Al$_4$GeSiS$_{10}$ (Pmn2$_1$), -0.8% biaxial strain in the (001) plane | GGA-PBE | volume 21.7 Å³ per atom
LaNiCdSi (Cmmm) | SevenNet-0 (machine-learned potential) | volume 20.8 Å³ per atom
K2PtSeS (Pmmm) | PET-OMat-S (machine-learned potential) | volume 26.6 Å³ per atom
tantalum molybdenum carbide (TaMoC$_2$) (R$\bar{3}$m), at 9 GPa | RPBE | volume 10.7 Å³ per atom
double perovskite cesium sodium indium chloride, +0.8% biaxial strain in the (001) plane | PET-OMAD-S+D3(BJ) (machine-learned potential) | volume 27.9 Å³ per atom
yttrium scandium indium nitride (YSc$_2$In$_2$N$_5$) (Immm) | MACE-MPA-0 (machine-learned potential) | volume 12.8 Å³ per atom
lead bismuth niobium oxide (Pb$_2$BiNbO$_6$) (P4/mmm), at 6 GPa | MACE-MPA-0 (machine-learned potential) | volume 15.0 Å³ per atom
Hf2RuNi (P4/mmm) | PET-OMAD-S (machine-learned potential) | volume 16.1 Å³ per atom